Formula & Case & Method & ECN of Ce & Mean bond length at Ce sites [angstrom] & ECN of Hf & Mean bond length at Hf sites [angstrom] & ECN of O & Mean bond length at O sites [angstrom] \\
\hline
Ce-alloyed polar Pca2₁ HfO2 with Ce on 6.25% of cation sites & coherent with the (001) plane of the polar phase at +1% biaxial strain, in its own most stable orientation, one SQS supercell (Hf30Ce2O64) & r2SCAN+rVV10 & 6.7 & 2.266 & 6.7 & 2.138 & 3.4 & 2.142 \\